tantalum mononitride (P6<sub>3</sub>/mmc, hexagonal), constrained to the ZrN lattice
functional: PBE
density of states within about 0.2 eV of the Fermi level: 0.296 states/eV per atom

Ba<sub>2</sub>ZrTiSe<sub>6</sub> (P-3m1, trigonal), constrained to the Ba<sub>2</sub>ZrTiS<sub>6</sub> lattice
functional: PBEsol
density of states within about 0.2 eV of the Fermi level: 0.315 states/eV per atom

MoP (P63/mmc)
functional: LDA
density of states within about 0.2 eV of the Fermi level: 0.417 states/eV per atom

TaPtSi (F-43m, cubic), constrained to the TaNiSi lattice
functional: PBEsol
density of states within about 0.2 eV of the Fermi level: 0.952 states/eV per atom
mean Fermi velocity: 3.224 10⁵ m/s